{"compound": "cubic RhPdIn2", "space_group": "#225", "method": "LAK", "average DOS within approximately ±0.2 eV of the Fermi level [states/eV per atom]": 0.480, "average Fermi velocity [10⁵ m/s]": 7.242}
{"compound": "monoclinic Sn2SeTe", "space_group": "#8", "system": "uniaxial strain ε = +0.5% along [100]", "method": "r2SCAN+rVV10", "direction-averaged hole mass mh (harmonic mean) [mₑ]": 0.169, "elastic strain energy [meV atom⁻¹]": 0.107, "uniaxial stress (+ tensile, − compressive) [GPa]": 0.259}